DFT results

SCAN0 gives CoI3 (space group C2/m, no. 12) (+1.6% uniaxial strain along [010], other dimensions held) a calculated band gap of 2.58 eV.